{"formula": "ordered LiCl0.75Br0.25", "sg": "No. 166", "case": "at a pressure of 2 GPa", "xc": "HSE06", "computed lowest direct bandgap [eV]": 6.552}